RuOF4(g) + CH3CH(CH3)OH(g) → RuO(CH3CH(CH3)O)F3(g) + HF(g) by ωB97X-D3(BJ) => Ru-O bond length in the first product (bond formed by the reaction) 1.82 Å, Mayer bond order (MBO) of the newly formed Ru–O bond in the first product 1.01, Hirshfeld atomic charge of ruthenium in product 1 0.95 e, r_H–F (new bond in product 2) 0.93 Å, Mayer bond order (MBO) of the newly formed H–F bond in the second product 0.97